Calculated properties

Sc₂Ti₂CrAl₃ (I-4m2) by DFT-LDA (remark: doubtful: it includes the strain energy of another functional's geometry) => enthalpy of formation -0.26 eV per atom
KTlBiH (P3m1) by PET-OMat-S (machine-learned potential) => enthalpy of formation -0.06 eV per atom